We ran PBEsol on rescaled r2SCAN geometries on a pair of substitutional silicon (replacing molybdenum) and interstitial nitrogen atoms in Mo (space group Im-3m, No. 229) (108-site supercell, 1.76 Å apart, sharing no host neighbours, N beside 5 Mo) (remark: not checked against measurements; the interaction reaches far, so further shells and periodic images may matter) and found that its binding energy of the complex (positive if association is favoured) is 0.653 eV.